HSE06 + spin-orbit coupling run on KNO3 phase II, conduction electrons finished: Seebeck coefficient at 900 K (doping 1e+18 per cm³) = -727 μV/K, Seebeck coefficient at 900 K (doping 1e+19 per cm³) = -529 μV/K, Seebeck coefficient at 900 K (doping 1e+20 per cm³) = -332 μV/K, Seebeck coefficient at 900 K (doping 1e+21 per cm³) = -152 μV/K
DFT-r2SCAN run on Er2O2(CN2) [P-3m1], at 300 K finished: lattice thermal conductivity within one 100 nm grain (a) = 7.5 W/(m K), lattice thermal conductivity within one 100 nm grain (b) = 7.5 W/(m K), lattice thermal conductivity within one 100 nm grain (c) = 3.8 W/(m K)